{"formula": "rhombohedral KHoS2", "sg": "R-3m", "xc": "r2SCAN", "remark": "4f levels left out", "band gap's slope at 300 K (by vibrations at a fixed lattice) [meV/K]": -0.43, "band gap's zero point shift (by vibrations at a fixed lattice) [meV]": -161, "band gap's shift at 300 K (by vibrations at a fixed lattice) [meV]": -236}
{"formula": "monoclinic Cu2SiSe3", "sg": "Cc", "xc": "r2SCAN", "band gap's slope at 300 K (by thermal expansion) [meV/K]": -0.12, "band gap's zero point shift (by thermal expansion) [meV]": -25, "band gap's shift at 300 K (by thermal expansion) [meV]": -47}
{"formula": "cubic MgCd7Te8", "sg": "F-43m", "xc": "r2SCAN", "band gap's slope at 300 K (by vibrations at a fixed lattice) [meV/K]": -0.33, "band gap's zero point shift (by vibrations at a fixed lattice) [meV]": -44, "band gap's shift at 300 K (by vibrations at a fixed lattice) [meV]": -124}
{"formula": "half-Heusler TiRhSb", "xc": "r2SCAN", "band gap's slope at 300 K [meV/K]": -0.20, "band gap's zero point shift [meV]": -40, "band gap's shift at 300 K [meV]": -79, "band gap's change from 0 to 300 K [meV]": -39, "mean electronic permittivity": 17.30}
{"formula": "orthorhombic dibarium silicate", "xc": "r2SCAN", "band gap's slope at 300 K (by thermal expansion) [meV/K]": -0.09, "band gap's zero point shift (by thermal expansion) [meV]": -17, "band gap's shift at 300 K (by thermal expansion) [meV]": -37}
{"formula": "monoclinic Ba2GeSe4", "sg": "P21/m", "xc": "r2SCAN", "band gap's slope at 300 K (by vibrations at a fixed lattice) [meV/K]": -0.83, "band gap's zero point shift (by vibrations at a fixed lattice) [meV]": -150, "band gap's shift at 300 K (by vibrations at a fixed lattice) [meV]": -335}
{"formula": "tetragonal Al2SbAs", "sg": "I-42d", "xc": "r2SCAN", "band gap's slope at 300 K [meV/K]": -0.32, "band gap's zero point shift [meV]": -55, "band gap's shift at 300 K [meV]": -123, "band gap's change from 0 to 300 K [meV]": -68, "mean electronic permittivity": 9.40}
{"formula": "MgO (magnesia)", "xc": "r2SCAN", "band gap's slope at 300 K (by vibrations at a fixed lattice) [meV/K]": -0.47, "band gap's zero point shift (by vibrations at a fixed lattice) [meV]": -566, "band gap's shift at 300 K (by vibrations at a fixed lattice) [meV]": -623}